Calculated properties

formula & symmetry & system & functional & lowest optical phonon frequency at Γ (imaginary shown as negative) [1/cm] \\
\hline
Os$_6$GeAs & R$\bar{3}$m & - & PET-OMat-S (machine-learned potential) & -32.45 \\
ZnSnO3 & P2/c & -3% biaxial strain in the (001) plane, other dimensions held & DFT (PBE) & 34.67 \\